Simulation summary

According to r2SCAN meta-GGA, a neutral N vacancy in Ti4MoN5 (titanium molybdenum nitride) (space group I4/m) (N-rich) has a formation enthalpy of 1.39 eV.